r²SCAN predicts that ordered In$_{0.4}$Ga$_{0.6}$Sb (R3m) has a formation energy of -0.2 eV/atom.
r²SCAN gives HfTa3C4 (C2/m) a formation energy of -0.9 eV/atom.
PBE+U predicts that Ca$_{2}$IrCrO$_{6}$ (P$\bar{1}$) has a formation energy of -2.4 eV/atom.
GGA-PBE gives ZrTa (P$\bar{3}$m1) a formation energy of 0.2 eV/atom.
r²SCAN predicts that Ti2NbPt (Fm-3m) has a formation energy of -0.6 eV/atom.
GGA-PBEsol predicts that CdSiCS (P3m1) has a formation energy of 0.5 eV/atom.
GGA-PBEsol gives cubic BaSO$_{4}$ a formation energy of -2.2 eV/atom. Measurements on BaSO4 (Pnma) find a formation enthalpy of -1473.2 kJ/mol (298 K).
PBE+U predicts that Na$_{8}$Ag$_{6}$Ni$_{2}$O$_{9}$ (P$\bar{3}$) has a formation energy of -0.9 eV/atom.
r²SCAN predicts that ordered Ge$_{0.875}$Sn$_{0.125}$ (P3m1) has a formation energy of 0.0 eV/atom.
GGA-PBE predicts that NaScHf2O6 (Pmm2) (remark: doubtful: it includes the strain energy of another functional's geometry) has a formation energy of -3.1 eV/atom.
PBE+U gives La$_{2}$Cr$_{2}$O$_{7}$ (Cc) a formation energy of -2.9 eV/atom.
AM05 gives Mn2PtPd5 (P4/mmm) a formation energy of -0.2 eV/atom.
PET-OMat-S (machine-learned potential) gives ordered YSc$_{0.5}$In$_{0.5}$N$_{2}$ (P2/m) a formation energy of -1.3 eV/atom.
GGA-PBE gives MgMnOSe (Pm) a formation energy of -1.2 eV/atom.
SevenNet-l3i5 (machine-learned potential) predicts that Na4MgTe2Cl2 (I4/mmm) has a formation energy of -1.2 eV/atom.
PET-OMat-S (machine-learned potential) predicts that Si$_{2}$CSn (Pmm2) has a formation energy of 0.5 eV/atom.
GGA-PBE gives Hg4SSeTe2 (P3m1) (remark: doubtful) a formation energy of -0.1 eV/atom.
GGA-PBE predicts that BaAl$_{2}$Si$_{2}$O$_{8}$ (P$\bar{3}$) (remark: doubtful: it includes the strain energy of another functional's geometry) has a formation energy of -3.0 eV/atom. Experiment gives BaAl2Si2O8 (phase not stated) a formation enthalpy of -4222.1 kJ/mol (298 K).
r²SCAN predicts that Sn$_{2}$Sc$_{2}$Se$_{5}$ (Cm) has a formation energy of -1.2 eV/atom.
r²SCAN gives CoPt3Si4 (Pm) a formation energy of -0.7 eV/atom.
LDA predicts that Ti$_{2}$Ru$_{2}$CN (I$\bar{4}$m2) has a formation energy of -0.6 eV/atom.
PET-MAD-S 1.6 (machine-learned potential) predicts that In$_{2}$FBr (P4/mmm) has a formation energy of -1.0 eV/atom.
r²SCAN gives IrPb (Pm$\bar{3}$m) a formation energy of 0.6 eV/atom.
PBE+U gives Fe$_{3}$NiCr$_{2}$O$_{8}$ (C2/m) a formation energy of -1.9 eV/atom.
GGA-PBEsol predicts that InBSBr$_{4}$ (F$\bar{4}$3m) has a formation energy of 0.0 eV/atom.
PBE+D3(BJ) gives Hg$_{2}$NBr (R3m) a formation energy of 0.4 eV/atom. In the lab, Hg2NBr (phase not stated) shows a formation enthalpy of 15 kcal/mol.
r²SCAN predicts that Li$_{2}$CoNiO$_{4}$ (I$\bar{4}$m2) (remark: doubtful: it includes the strain energy of another functional's geometry) has a formation energy of -1.6 eV/atom.
SCAN predicts that ordered Ge$_{0.75}$Sn$_{0.25}$ (P3m1) has a formation energy of 0.1 eV/atom.
PET-OMAD-S (machine-learned potential) predicts that Au4InSn (R3) has a formation energy of -0.1 eV/atom.
LDA predicts that NaC$_{12}$ (P6/mmm) has a formation energy of 0.0 eV/atom.
LDA predicts that Au$_{3}$SbS$_{3}$ (R3c) (remark: doubtful: it includes the strain energy of another functional's geometry) has a formation energy of -0.2 eV/atom.
PET-OMat-S (machine-learned potential) gives Zr3Co3Ge2Si (P-62m) a formation energy of -0.7 eV/atom.